First-principles data

crystal  symmetry  system  theory  remark  formation energy of the most stable exchange antisite pair [eV]
orthorhombic Hf2Mo3Si4  Pnma, orthorhombic  -  DFT (r2SCAN)  -  1.25
cubic Laves phase ScFe2  -  -  DFT (r2SCAN)  -  2.14
tetragonal Mo5Ge3  I4/mcm, tetragonal  -  DFT (r2SCAN)  -  2.14
tetragonal AgCuHgSnSe4  I-4, tetragonal  elements: metals  DFT (r2SCAN)  -  0.10
tetragonal TlInTe2  -  -  r²SCAN+rVV10  -  1.29
Rb2In7Bi  P-4m2  -  r²SCAN+rVV10  -  -0.21
Li4CaP2  R-3m  -  DFT (r2SCAN)  -  1.29
Ag2MgSiTe4  I-4  elements: metals  r²SCAN+rVV10  -  0.21
Fe2Co3  I4/mmm  -  DFT (r2SCAN)  -  0.42
tetragonal Fe4Pt  I4/m, tetragonal  -  DFT (r2SCAN)  -  0.25
orthorhombic Ni5ZrO4(BO3)2  Pnma, orthorhombic  elements: metals  r²SCAN+U  -  0.68
tetragonal Sc5ZrCo4  P4/mmm, tetragonal  elements: metals  DFT (r2SCAN)  -  -0.09
C14 NbMn2  -  -  DFT (r2SCAN)  -  0.93
A15 Mo3Pt  -  -  DFT (r2SCAN)  -  0.60
tetragonal Ag2BeSiTe4  I-4, tetragonal  -  DFT (r2SCAN)  -  0.81
CaLaBi  I4/mmm  elements: metals  DFT (r2SCAN)  -  0.70
Ir3Al4  R-3m  -  DFT (r2SCAN)  -  2.38
hexagonal Zr6PtBi2  P-62m, hexagonal  -  DFT (r2SCAN)  -  1.88
rhombohedral BiScS3  R3c, rhombohedral  -  r²SCAN+rVV10  -  0.53
FeCo4Al3  P4/mmm  -  DFT (r2SCAN)  -  0.15
tetragonal CaTi4N5  I4/m, tetragonal  -  DFT (r2SCAN)  -  -0.75
tetragonal ordered CuIn0.5Al0.5Se2  I-4, tetragonal  -  r²SCAN+rVV10  -  0.07
monoclinic KBaGdMo3O12  C2, monoclinic  -  DFT (r2SCAN)  -  0.04
AgAuSe4  P21/m  -  DFT (r2SCAN)  -  0.66
cubic TaSb  P213, cubic  -  DFT (r2SCAN)  -  2.05
wurtzite GaAs  P63mc  -  hybrid DFT (HSE06)  -  2.73
orthorhombic Ta2Ni3S8  Pbam, orthorhombic  -  r²SCAN+rVV10  -  2.53
cubic Hf3Zn3N  Fd-3m, cubic  -  DFT (r2SCAN)  -  3.14
orthorhombic V5SiC2  Immm, orthorhombic  -  DFT (r2SCAN)  -  2.34
hexagonal CaCu5  P6/mmm, hexagonal  -  DFT (r2SCAN)  another defect is cheaper  3.14
monoclinic ordered In0.5Ga0.5AlO3  C2/c, monoclinic  -  DFT (r2SCAN)  -  0.35
tetragonal Fe2Co2Al  I4/mmm, tetragonal  elements: metals  DFT (r2SCAN)  -  -0.06